Compound & Space group & Case & Functional & Substitution energy E$_{sub}$ [eV] \\
\hline
LaInOSe2 & Aem2 & Lu substituting for La, 1 in 8 & PET-OMat-S+D3(BJ) (machine-learned potential) & 0.37 \\